Calculated properties

optB86b-vdW on r2SCAN geometries gives W in an interstitial position in Pd2Si [P-62m] (remark: not checked against measurements; a lower, disordered structure isn't counted; it pushes an atom of Pd off its site) a solution energy of W relative to bulk W of 2.79 eV.
transition-state theory on RPBE with r2SCAN+rVV10's prefactor gives a single Co adatom on Pb-substituted Cu(111) (Pb in 1/4 of the top layer) (remark: not checked against measurements; the added element's arrangement is assumed; the prefactor is assumed, and may be tenfold off) a rate constant k_ex(25 °C) per path for exchange with a surface atom of 0.0073 s⁻¹, a rate constant k_ex(100 °C) per path for exchange with a surface atom of 6.3 s⁻¹, a rate constant k_ex(250 °C) per path for exchange with a surface atom of 14000 s⁻¹ and a rate constant k_ex(400 °C) per path for exchange with a surface atom of 990000 s⁻¹.
PBEsol (partly with r2SCAN force constants) + T-matrix gives La on Al's site in zinc-blende AlP [F-43m] (neutral) (remark: not checked against measurements; from a small supercell, whose images affect the defect strongly) a minimum resonant phonon-scattering frequency, sharp or broad, from the phase shifts δ(ω) of 1.1 THz.
DD-r2SCAN gives Ti incorporated on the Ga sublattice in β-Ga2O3 [C2/m] (on the Ga site with 6 O neighbours at a mean 2.00 Å, net spin 0 μB at charge +1 and 1 μB at charge 0) (remark: the host also self-traps holes; such values missed their lab check) an emission bandwidth at 0 K for hole capture by a center of charge 0 of 0.60 eV.
r2SCAN molecular dynamics gives one impact of a neutral 35 eV Ar atom on clean Si0.5Ge0.5(100) with the p(2×2) buckled-dimer reconstruction (incident along the normal, on a line that passes 0.80 Å from Ge at the top and 1.81 Å from Ge 1.5 Å below the top, slab at 0 K) (remark: one trajectory, not a mean) a final kinetic energy E_k of the atoms left behind after a 453 fs simulation of 7.59 eV, a potential energy change at the end of the simulation (453 fs) of 15.68 eV and an accumulated damping loss E_damp to the surrounding solid at the last time step (t = 453 fs) of 8.07 eV.
G0W0@ωB97X-D3(BJ)//ωB97X-D3(BJ) gives gaseous P(NCO)3 (name: tris(isocyanato)phosphine) (remark: not checked against measurements) an ionization energy of occupied level 10, counted from the highest, degenerate levels grouped of 23.9 eV, an ionization energy of occupied level 11, counted from the highest, degenerate levels grouped of 29.7 eV, an ionization energy of occupied level 12, counted from the highest, degenerate levels grouped of 30.5 eV and an ionization energy of occupied level 13, counted from the highest, degenerate levels grouped of 34.8 eV.
optB88-vdW on rev-vdW-DF2 geometries predicts that an ordered monolayer of the phosphonic acid C11H25O3P (R-PO(OH)2 → RPO3H* + H*, R = undecyl, H* on a surface anion) on clean rutile TiO2(110) (2.61 molecules per nm², 1 per cell) (remark: this kind of calculation missed its lab check; sensitive to the slab's thickness; such changes were mostly too negative) has a work function change upon coating (vacuum level shift, no band bending) of -1.11 eV.
r2SCAN predicts that an O atom (bonded to 2 Ga and 1 Zn; 3.81 Å from the defect) at interstitial H (charge +1; as a hydroxyl; nearest metals Ga at 2.3 Å, Zn at 2.4 Å, Ga at 2.5 Å, Ga at 2.5 Å and Zn at 2.6 Å) in amorphous gallium-zinc oxide (2:1 Ga:Zn) (remark: such values missed their lab check; a learned potential made the glass) has a ¹⁷O QCC (C_Q) of 5.31 MHz and an EFG tensor asymmetry of 0.70.
optB88-vdW//rev-vdW-DF2 predicts that SiH2Cl2* dissociation into SiH2Cl* and Cl* on Si-terminated CoSi2(111) with 5.4 preadsorbed Co atoms per nm² (1.12 nm² cell) (remark: the same calculation in rev-vdW-DF2 missed its lab check on clean surfaces' barriers; the barrier may be far too high, as the path may not begin at the reactant's lowest pose; the program warned about an electronic state; the clean surface was searched harder than the layer; it binds differently on the clean surface) has a transition-state energy relative to that on the clean surface, both referenced to the gas phase of -1.00 eV.
HSE06 on r2SCAN geometries gives a Ga atom (bonded to 4 O; 3.74 Å from the defect) at interstitial H (charge +1; as a hydroxyl; nearest metals Zn at 2.4 Å, Ga at 2.5 Å, Ga at 2.5 Å, In at 2.7 Å and In at 2.8 Å) in amorphous In-Ga-Zn oxide (In:Ga:Zn = 1:4:1) (remark: such values missed their lab check; a learned potential made the glass) a ⁷¹Ga quadrupolar coupling constant C_Q of 16.9 MHz.
ωB97M-V/SMD//B3LYP-D4 predicts that the first intermediate in the aqueous cleavage of the Si-N bond of Si(NHSiH3)F2-NHSiH3 (a cluster model of silicon nitride) by two HF (3 further explicit waters, etchant at 1 mol/L, its parts already together, associative path; at this point: adduct) has a Wiberg bond index of the Si–N bond to the leaving group of 0.68, an IAO atomic charge at the Si centre of 1.90 e and a leaving-nitrogen IAO charge of -1.15 e.
r2SCAN on r2SCAN+rVV10 geometries predicts that an unsupported (101) nanosheet comprising 6 cationic layers of t-HfO2 (P42/nmc) (indexed on a 3.6 × 3.6 × 5.2 Å cell, bare, doped with 2 Lu for Hf and 1 O vacancy per 45 Å² cell, dopants in the middle layers) (remark: not checked against measurements; includes the doped film's leaving its phase) has an absolute change in vacuum-level offset upon doping of 1.04 eV.